DFT results

Q: What does r2SCAN on HSE06 geometries give for a Zn–Co defect pair (Zn_Si–Co_i) in Si-I (charge 0, spin 1/2, about Cs symmetry, nucleus: Co with 1 Zn at 2.40 Å and 9 Si at 2.46 to 2.84 Å, part of the defect and with the most spin) (remark: transition-metal guests' couplings missed their lab check; the ground state is unsure; may be spin-contaminated; the orbital term is left out, and may be large; in a test radical the isotropic part was over 25% off the all-electron value)?
A: The isotropic ⁵⁹Co hyperfine coupling a is -143 MHz and the axial ⁵⁹Co hyperfine coupling b (A∥ = a + 2b) is -23.7 MHz.